First-principles data

As on N's site next to As on N's site in wurtzite GaN [P63mc] (charge +1, spin 1/2, about Cs symmetry, nucleus: As with 4 Ga at 2.28 to 2.34 Å, part of the defect and with the most spin, mean of 2 alike) was studied in DD-PBE0 on HSE06 geometries (remark: the isotropic part lacks core polarization), where its isotropic ⁷⁵As hyperfine coupling a equals 126 MHz and its axial ⁷⁵As hyperfine coupling b (A∥ = a + 2b) equals 112 MHz.